Crystal, Symmetry, Case, experiment, Theory, Result
NaLaBiI, P4/mmm, -, -, r²SCAN, single-crystal elastic constant C33 66.30 GPa; single-crystal elastic constant C44 12.72 GPa; ν_VRH 0.260; vL (polycrystal) 3.283 km s⁻¹; aggregate shear-wave velocity VS 1.869 km s⁻¹; Debye temperature from elastic constants 187.5 K
rutile tungsten dioxide, P42/mnm, -, -, r²SCAN, single-crystal elastic constant C33 537.4 GPa; single-crystal elastic constant C44 157.6 GPa; ν_VRH 0.284
rhombohedral SnNa2TeO6, R-3, -, -, GGA-PBEsol, single-crystal elastic constant C33 225.0 GPa; single-crystal elastic constant C44 58.87 GPa
rhombohedral SiGe, R-3m, -, -, rev-vdW-DF2, single-crystal elastic constant C33 162.0 GPa; single-crystal elastic constant C44 49.38 GPa
tetragonal NbSiP, P4/nmm, in the NbSiAs lattice, -, r²SCAN, single-crystal elastic constant C33 294.2 GPa; single-crystal elastic constant C44 41.94 GPa; ν_VRH 0.251; vL (polycrystal) 6.694 km s⁻¹; aggregate shear-wave velocity VS 3.859 km s⁻¹; Debye temperature from elastic constants 504.5 K
rhombohedral indium sulfide (In2S3), R-3m, in the Sb2S3 lattice, -, LDA, single-crystal elastic constant C33 11.50 GPa; single-crystal elastic constant C44 11.24 GPa; ν_VRH 0.191
In2GaSb3, P3m1, -, -, LDA, single-crystal elastic constant C33 94.07 GPa; single-crystal elastic constant C44 22.43 GPa; ν_VRH 0.281; Vickers hardness HV from an empirical formula 3.765 GPa; vL (polycrystal) 3.764 km s⁻¹; aggregate shear-wave velocity VS 2.075 km s⁻¹
trigonal GaInCu2O4, P-3m1, -, -, GGA-PBE, single-crystal elastic constant C33 368.4 GPa; single-crystal elastic constant C44 23.15 GPa; ν_VRH 0.355; vL (polycrystal) 5.535 km s⁻¹; aggregate shear-wave velocity VS 2.622 km s⁻¹; Debye temperature from elastic constants 374.9 K
trigonal Bi3AlIn2, P3m1, -, -, r²SCAN, single-crystal elastic constant C33 73.12 GPa; single-crystal elastic constant C44 16.98 GPa; ν_VRH 0.286; vL (polycrystal) 3.081 km s⁻¹; aggregate shear-wave velocity VS 1.686 km s⁻¹; Debye temperature from elastic constants 168.9 K
rhombohedral boron phosphide (BP), R3m, -, BP (F-43m): Poisson's ratio 0.19, r2SCAN+rVV10, single-crystal elastic constant C33 24.00 GPa; single-crystal elastic constant C44 5.17 GPa; ν_VRH 0.228
trigonal AlGa2P3, P3m1, -, -, GGA-PBE, single-crystal elastic constant C33 162.7 GPa; single-crystal elastic constant C44 43.91 GPa; ν_VRH 0.240; Vickers hardness HV from an empirical formula 7.487 GPa; vL (polycrystal) 6.491 km s⁻¹; aggregate shear-wave velocity VS 3.798 km s⁻¹
rhombohedral ScAgF4, R-3m, -, -, GGA-PBE, single-crystal elastic constant C33 107.5 GPa; single-crystal elastic constant C44 29.58 GPa